{"formula": "a-SiO2 slab with a surface OH concentration of 4.1 per nm²", "case": "reaction (O)2BCl* + H2O → (O)2B(OH)* + HCl (co-reactant's ligand exchange; following O-H* + BCl3 → O-BCl2* + HCl and then O-H* + O-BCl2* → (O)2BCl* + HCl; the grafted B is bonded to two O of the surface), 1.45 nm² supercell", "xc": "r²SCAN+rVV10", "remark": "one patch of a glass that a learned potential made", "saddle-point distance R(B···O) of the bond formed in the reaction [Å]": 1.43, "saddle-point distance R(H···O) of the bond formed in the reaction [Å]": 1.10, "saddle-point distance R(H···Cl) of the bond formed in the reaction [Å]": 1.84, "transition-state O-H bond length, shorter of the two bonds broken [Å]": 1.06, "interatomic O-H distance at the TS for the longer of two bonds that break [Å]": 1.35, "TS bond length of the scissile B-Cl bond [Å]": 2.53}